Crystal, Space group, System, Functional, Remark, Mean electron effective mass [electron masses], observed
ordered GeS0.5Te0.5, "Cm, No. 8", +2.4% [100] uniaxial strain, GGA-PBEsol, -, 0.15, -
ordered CdSe0.25Te0.75, "I-42m, No. 121", -, r²SCAN, -, 0.09, -
LaGe2NbO6, Amm2, -, GGA-PBE, doubtful, 0.94, -
Pb7S4Se3, "R3m, No. 160", -, AM05, doubtful: the gap is so narrow that the bands may be inverted, 0.12, -
ordered GaTe0.25Se0.25S0.5, -, two-dimensional (2D) nanosheet, LAK, -, 0.22, -
wurtzite boron phosphide, -, +1% biaxial strain parallel to (0001), GFN1-xTB (tight binding), doubtful, 0.58, "unstrained BP (zincblende, F-43m): electron mass 0.67 m_e (300 K)"
Al3Cu2AgO6, "C2/m, No. 12", -1% biaxial strain parallel to (001), revPBE+D3(BJ), -, 0.62, -
ordered In0.5Ga0.5AlO3, "Cm, No. 8", -, PBE+D4, -, 0.29, -
Sn2GeSiO8, Pm, -0.75% biaxial strain in the (001) plane, GGA-PBEsol, -, 0.25, -
ordered SnHf0.5Ti0.5O3, "Fm-3m, No. 225", -, TPSS, -, 0.24, -
SnHfCa2O6, "Amm2, No. 38", -, GGA-PBE, -, 0.37, -
ordered W0.25Mo0.75S2, "P-6m2, No. 187", -1% biaxial strain parallel to (0001), GFN1-xTB (tight binding), doubtful: it relaxed to a cell whose proportions differ from the given one's by over 8%, 1.00, -
Y2GaN3, "P3m1, No. 156", -, r²SCAN, -, 0.22, -
YInAlGaO6, R3, "+1% biaxial strain in the (0001) plane, other dimensions held", GGA-PBEsol, -, 0.31, -
ordered WS0.5Se1.5, -, two-dimensional (2D) nanosheet, GGA-PBEsol, doubtful, 0.46, -
GaAl4InN6, "P3m1, No. 156", +2% biaxial strain parallel to (10-10), LDA, -, 0.31, -